First-principles data

According to r2SCAN+rVV10//rev-vdW-DF2, Ni(dmap)2 adsorbed on Al/Ni-terminated NiAl(110) precovered with 7.3 CH3 per nm² (1.64 nm² cell, dmap: 1-dimethylamino-2-propoxide) (remark: the same calculation in rev-vdW-DF2 missed its lab check on clean surfaces) has a ΔE_ads (negative for stable adsorption) of -0.85 eV.
At the DD-PBE0 on HSE06 geometries level, Nb on Hf's site next to Si on Hf's site in monoclinic HfO2 (space group P21/c) (charge 0, spin 1/2, about C1 symmetry, nucleus: Hf with 7 O at 2.06 to 2.24 Å, 3.42 Å from the atom with the most spin) (remark: hardly checked against measurements for such a metal; the isotropic part lacks core polarization) shows an isotropic hyperfine coupling constant of ¹⁷⁷Hf of 20.3 MHz and an axial part (A∥ − A_iso)/2 of the ¹⁷⁷Hf hyperfine tensor of -0.43 MHz.
At the HSE06 level, Ru on Ti's site in rutile TiO2 (space group P42/mnm) (charge +2, spin 1, about C2 symmetry, nucleus: O with 2 Ti at 1.93 Å and 1 Ru at 2.07 Å, 2.07 Å from the atom with the most spin) shows a ¹⁷O principal hyperfine coupling constant (smallest in magnitude) of 1.31 MHz, an intermediate-magnitude principal value of the ¹⁷O hyperfine tensor of 2.25 MHz, a ¹⁷O principal hyperfine coupling constant (largest in magnitude) of -2.46 MHz and a core spin-polarisation contribution to A_iso(¹⁷O) of 0.86 MHz.
According to r2SCAN ΔSCF on r2SCAN+rVV10 geometries, a C atom (in C8H19HfN2; bonded to 3 H and C; one of 4 alike) of the adsorbed product of the step O-Hf(NEt2)3* → O-Hf(NEt2)(NEtCHMe)* + HNEt2 (earlier: Hf(NEt2)4 binds at O-H and loses NEt2 as HNEt2) on OH-terminated α-cristobalite SiO2(101) bearing 4.9 single Si–OH groups per square nanometer (areal coverage of 0.61 per square nanometer) (remark: not checked against measurements; the product may have lower forms) has a core-level C 1s binding-energy shift (relative to C bonded to 3 H and C in gaseous Hf(NEt2)4) of -0.15 eV and an initial-state part of the C 1s shift (relative to C bonded to 3 H and C in gaseous Hf(NEt2)4) of 0.13 eV.
At the rev-vdW-DF2 level, atomic hydrogen on Ru(10-15) with a preadsorbed 1,3-CHD coverage of 1.8 nm⁻² (1.69 nm² cell, chd: 1,3-cyclohexadiene) shows a q_Bader(ads) of -0.28 e, an adsorption-induced work function change of 0.01 eV and a wavenumber of the stiffest harmonic adsorbate mode of 1135 cm^-1.
At the r2SCAN level, an O atom (bonded to 4 In; 2.98 Å from the defect) at an O vacancy (charge 0; the missing O was bonded to 4 In; nearest metals In at 1.8 Å, In at 2.0 Å, In at 2.4 Å, In at 2.7 Å and In at 3.6 Å) in amorphous indium gallium zinc oxide with an atomic ratio of In:Ga:Zn = 4:1:1 (remark: such values missed their lab check; a learned potential made the glass; it may ionize in a larger cell) shows a ¹⁷O QCC (C_Q) of -1.84 MHz and an asymmetry parameter η of the electric field gradient tensor of 0.79.
According to r2SCAN+rVV10, the band of the bend of SiH bonded to Ge and two Si (2 modes per cell) at the reacting site after the step GeH4(g) → GeH3* + H* (at two bonded surface atoms (bare Ge and bare Ge)) on Si(110) covered with hydrogen except at the reacting site (computational cell 1.3 nm² in area) (remark: the product may have lower forms) has a ν̃_harm of the band's lowest-wavenumber component of 625 cm^-1 and a harmonic vibrational frequency of the band's highest mode of 630 cm^-1.
At the transition-state theory on r2SCAN+rVV10 level, the reaction Si-O + CH3OH → Si-OCH3 + H-O of one molecule with one Si-O bond in amorphous phase of HfSiO4 (for cleavage of one typical Si–O bond of length 1.66 Å, Si center bound to 4 O, departing O bound to 1 Si and 2 Hf, angles at O of 100° and 101° to the bond) (remark: not checked against measurements; a learned potential made the glass; other bonds change too; the search is unsure in glasses with a metal; the highest of 2 saddles; includes the molecule's move from another atom, where it may react more easily; a higher saddle may lie on the way; no tunnelling or back reaction) shows a lg k at 400 °C (rate constant k in s⁻¹, reactant molecule already beside the bond) of -2.2 and a lg k at 900 °C (rate constant k in s⁻¹, reactant molecule already beside the bond) of 4.3.
According to G0W0@ωB97X-D3(BJ)//ωB97X-D3(BJ), gaseous SiHCl2Br (name: bromodichlorosilane) (remark: not checked against measurements) has an E_B of occupied level 8 (numbered from the HOMO, degenerate levels grouped) of 24.6 eV, an E_B of occupied level 9 (numbered from the HOMO, degenerate levels grouped) of 25.6 eV and an E_B of occupied level 10 (numbered from the HOMO, degenerate levels grouped) of 26.5 eV.
At the transition-state theory on PBEsol with r2SCAN+rVV10's prefactor level, a single Mg adatom on Re(0001) (remark: the same calculation in r2SCAN+rVV10 missed its lab check on barriers) shows an adatom hop rate per path along the easy diffusion direction at 25 °C of 5.9e+10 s⁻¹ and an adatom hop rate per path along the easy diffusion direction at 100 °C of 1.3e+11 s⁻¹.
At the PBEsol on HSE06 geometries level, a Si dangling bond (backed by two O and one Si) (charge 0; spin moment 1 μB; 1.4 Å into the amorphous SiO2 from the interface; nearest its centre are Si at 0.0 Å, O at 1.6 Å and O at 1.7 Å) in a stack of SiO2 layer on the (111) surface of silicon (remark: atoms' shifts narrowly missed their lab check; one small model of the interface) shows an initial-state Si 2p BE with the defect minus that without it, for one atom 3.9 Å from the defect center of 0.00 eV and an initial-state O 1s BE with the defect minus that without it, for one atom 4.0 Å from the defect center of 0.00 eV.
At the PBEsol level, the band of the symmetric N-H stretch of weakly hydrogen-bonded NH2 bonded to Si (5 modes per cell) at the reacting site before the step N-MoF5* + NH3 → N-MoF4(NH2)* + HF (earlier: MoF6 binds at N-H and loses F as HF; one surface proton had also moved) on (0001)-oriented β-Si3N4 with 6.0 NH2 and 6.0 NH surface species per nm² (computational cell 1.5 nm² in area) shows a mean bond length ⟨r⟩ of the stretching bonds of 1.023 Å.
According to DD-PBE0 on HSE06 geometries, the carbon–gallium complex (C(O)–Ga(Zr)) in monoclinic ZrO2 (space group P21/c) (charge +2, spin 1/2, on the O site with 3 Zr at a mean 2.09 Å, about C1 symmetry, nucleus: Zr with 7 O at 2.05 to 2.30 Å, 3.47 Å from the atom with the most spin) (remark: the isotropic part is numerically unsure by about 3 MHz; the isotropic part lacks core polarization) has an a_iso(⁹¹Zr) of -13.6 MHz.
At the r2SCAN+rVV10 level, the band of the symmetric Mo-O stretch of OH bonded to three Mo (one mode per cell) at the reacting site after the step H2O → OH* + H* (H2O dissociates at a bond to H) on Mo(110)-(2×1)-O surface, 0.5 ML O in threefold hollows (computational cell 1.1 nm² in area) (remark: the product may have lower forms) shows a mean bond length ⟨r⟩ of the stretching bonds of 2.138 Å and a bond-parallel Cartesian force constant k_∥ between the two bonded atoms of 8.4 eV/Å².
At the HSE06 level, an O atom (bonded to 1 H at 0.98 Å and 2 Ge at 1.89 to 2.04 Å; bonded to the added H; 0.5 Å into the amorphous GeO2 from the interface) at interstitial H (charge +1; 0.1 Å into the amorphous GeO2 from the interface) in a stack of GeO2 layer on the (001) surface of germanium (remark: one small model of the interface) shows an oxygen partial atomic charge (IAO scheme, ground state) of -0.74 e.
According to HSE06, vanadium (V, which isn't a vacancy) on Si's site next to a vacancy of C in 4H-SiC (space group P63mc) (on the hexagonal site of C and the hexagonal site of Si, net spin 2 μB at charge +1 and 1 μB at charge 0) (remark: the spin is unsure) has a (0/+) thermodynamic transition level above the valence band edge of 1.48 eV and a (0/+) thermodynamic transition level below the conduction band edge of 1.66 eV.